Calculated properties

Compound  Space group  Functional  Remark  net magnetic moment μ [μB/atom]
rhombohedral Sc4TaN5  R-3m, no. 166  r2SCAN  -  0.0
Ag7Cd4SnGe4S16  P1  r2SCANh  -  0.0
orthorhombic Pr3Ni  Pnma, no. 62  r2SCAN  4f moments left out  0.1
hexagonal CuAuGa2O4  P-6m2, no. 187  r2SCAN  -  0.0
trigonal K16Na16HfO3(TeO3)15  P3, no. 143  r2SCAN  -  0.0
TaCd8Zn7Si16P32  I-4  r2SCAN  the magnetic order is undecided  0.0
monoclinic PbTi3O7  P2_1/m, no. 11  r2SCAN  -  0.0
orthorhombic SrAu2SiSe4  C222_1, no. 20  r2SCAN+rVV10  -  0.0
tetragonal LaRhIn5  P4/mmm, no. 123  r2SCAN  -  0.0
triclinic NdY3Mo8O30  P1, no. 1  HSE06  4f moments left out  0.0
orthorhombic ordered Ba0.5Sr0.5ZrO3  Imm2, no. 44  r2SCAN  -  0.0
monoclinic BiMoO4  P2/c, no. 13  r2SCAN  -  0.0